Calculated properties

am-InGaZnO4 with a surface OH concentration of 6.9 per nm², surface O atom (bonded to Ga, and to Hf of the adsorbate; 0.3 Å below the adsorbate-free surface's top heavy atom) beside the adsorbed product of the step O-H* + Hf(NMe2)4 → O-Hf(NMe2)3* + HNMe2, coverage 0.86 × 10¹⁴ cm⁻² / r2SCAN+rVV10 (remark: one small patch, and a learned potential made the glass; the surface is metastable, as it has a lower form; the product may have lower forms) / r(O-Ga): 1.81 Å / r(O_surf–Hf_ads): 1.91 Å